First-principles data

r2SCAN run on ScAgIn in P63/mmc finished: hyperbolic window width = 0.00 eV, average interband contribution to Im(ε) in the 800–2500 nm range = 15
r2SCAN run on La2Pd3PtGa4 in P-4m2 finished: hyperbolic window width = 0.00 eV, average interband contribution to Im(ε) in the 800–2500 nm range = 41
r2SCAN run on SrRhCuSb2 in P4/nmm finished: hyperbolic window width = 0.00 eV, average interband contribution to Im(ε) in the 800–2500 nm range = 32
r2SCAN run on Zr9Ta4Pt in P63/mmc finished: hyperbolic window width = 0.00 eV, average interband contribution to Im(ε) in the 800–2500 nm range = 60
r2SCAN run on ScMg5In6 in Immm finished: hyperbolic window width = 0.00 eV, average interband contribution to Im(ε) in the 800–2500 nm range = 55
r2SCAN run on Sc2Ir4GaSi3 in P-4m2 finished: hyperbolic window width = 0.00 eV, average interband contribution to Im(ε) in the 800–2500 nm range = 32
r2SCAN run on YMg4Pd5 in P4/mmm finished: hyperbolic window width = 0.00 eV, average interband contribution to Im(ε) in the 800–2500 nm range = 29
r2SCAN run on Au8InGe2 in C2/m finished: hyperbolic window width = 0.00 eV, average interband contribution to Im(ε) in the 800–2500 nm range = 71
r2SCAN run on CaPt2ZnSi2 in P-3m1 finished: hyperbolic window width = 1.35 eV, average interband contribution to Im(ε) in the 800–2500 nm range = 14
r2SCAN run on TiNi9Ge2 in P4/mmm finished: hyperbolic window width = 0.00 eV, average interband contribution to Im(ε) in the 800–2500 nm range = 57
r2SCAN run on LaMgSi3 in Cmcm finished: hyperbolic window width = 0.00 eV, average interband contribution to Im(ε) in the 800–2500 nm range = 43
r2SCAN run on BaAg3Al5 in Cmcm finished: hyperbolic window width = 0.00 eV, average interband contribution to Im(ε) in the 800–2500 nm range = 41